formula	symmetry	system	method	result
titanium monohydride (TiH)	Fm$\bar{3}$m	titanium-site iron, 1 in 16	LDA	density of states within about 0.4 eV of the Fermi energy 0.841 states/eV per atom; spin polarization near the Fermi level -4.67 %; total spin moment per cell 0.890 μB; maximum local spin moment 1.889 μB
nisbite (nickel diantimonide)	-	(001) surface plane, 11.7 Å film	r²SCAN+rVV10	workfunction 4.8 eV